With DFT-r2SCAN, we obtain for Sr$_3$Ni$_4$Ge$_4$ (I$\bar{4}$3m, No. 217) a CIELAB lightness of 76, a colour parameter a* of 4, a CIELAB b* of 6 and a CIELAB chroma C* of 7.

Calculations on Tm$_2$S$_3$ (Ia$\bar{3}$, No. 206) with r²SCAN shifted to the HSE06 gap (remark: 4f levels left out) yield a static refractive index n(0) of 2.33, an ε$_∞$ of 5.43, a n(589 nm) of 2.44, a constringence of 16, a direct absorption edge (α = 1 μm⁻¹) of 3.89 eV and a computed absorption threshold measured from the band-gap energy of 0.71 eV.